ordered In₀.₆Ga₀.₄As₀.₂Sb₀.₈ [C2], cadmium-on-gallium substitution (site 2 of 2), 1 in 6 by DFT-PBEsol → ΔE_sub 0.53 eV
VMnRuZn [F4̄3m], nickel-on-ruthenium substitution, 1 in 8 by DFT-PBEsol (remark: doubtful) → ΔE_sub -0.01 eV
CsBeCl₃ [C2/m], iodine-on-chlorine substitution (3-fold site), 1 in 18 by LAK (remark: doubtful: it includes the strain energy of another functional's geometry) → ΔE_sub 1.47 eV
ordered Hf₀.₇₅Zr₀.₂₅O₂ [Pm], nitrogen-on-oxygen substitution (site 2 of 8), 1 in 16 by r2SCAN+rVV10 → ΔE_sub 5.15 eV
ScIrGa [Pnma], zinc-on-gallium substitution, 1 in 8 by MACE-MPA-0 (machine-learned potential) → ΔE_sub 0.60 eV
Fe3Al [Fm-3m], Ge substituting for Al, 1 in 8 by DFT-PBEsol → ΔE_sub 0.00 eV
β-lead dioxide [P4₂/mnm], chlorine-on-oxygen substitution, 1 in 16 by MACE-MPA-0 (machine-learned potential) → ΔE_sub 0.56 eV
Zr₆FeGa₂ [P6̄2m], germanium-on-gallium substitution, 1 in 6 by hybrid DFT (HSE06) → ΔE_sub -0.72 eV
B20 cobalt monosilicide [P2₁3], nickel-on-silicon substitution, 1 in 16 by DFT-PBEsol (remark: doubtful) → ΔE_sub 1.98 eV
MnCoGe [P6₃/mmc], bismuth-on-cobalt substitution, 1 in 12 by DFT-PBEsol → ΔE_sub 4.15 eV
ZrB₂ (zirconium diboride) [P3̄m1], palladium-on-zirconium substitution, 1 in 18 by DFT (r2SCAN) → ΔE_sub 5.31 eV
YNi₅B₂ [Immm], zirconium-on-yttrium substitution, 1 in 4 by DFT (r2SCAN) → ΔE_sub -0.05 eV
α-tantalum hemicarbide [P3̄m1], sodium-on-tantalum substitution, 1 in 18 by hybrid DFT (HSE06) (remark: doubtful: it includes the strain energy of another functional's geometry) → ΔE_sub 5.05 eV
Li₃NbO₄ (lithium orthoniobate) [I4̄3m], iron-on-niobium substitution, 1 in 4 by DFT-PBEsol → ΔE_sub 6.05 eV
Y2Co3Ge [R-3m], Zr substituting for Y, 1 in 8 by DFT (r2SCAN) → ΔE_sub -0.28 eV
wurtz-stannite Ag₂CdSnS₄, lithium-on-silver substitution, 1 in 8 by vdW-DF2 (remark: doubtful: it includes the strain energy of another functional's geometry) → ΔE_sub -2.37 eV